Simulation summary

With hybrid DFT (HSE06), we obtain for Ag$_9$Li (Pmmm) (remark: doubtful: the k-mesh, or the interpolation on it, may be too coarse) a density of electronic states g(E) within roughly 0.2 eV on either side of the Fermi level of 0.238 states/eV per atom.
With DFT-PBEsol, we obtain for CrNiCo4Al2 (R-3m) a density of electronic states g(E) within roughly 0.2 eV on either side of the Fermi level of 1.016 states/eV per atom, a degree of spin polarisation around E$_F$ of 30.00 % and a largest local magnetic moment (spin contribution) of 1.355 μB.
Calculations on C$_2$Ti$_3$ (R-3m) (at 5 gigapascals) with DFT-PBEsol yield a density of electronic states g(E) within roughly 0.2 eV on either side of the Fermi level of 0.446 states/eV per atom.
With DFT (r2SCAN), we obtain for Cu2Au3Sn (Cmmm) a density of electronic states g(E) within roughly 0.2 eV on either side of the Fermi level of 0.280 states/eV per atom.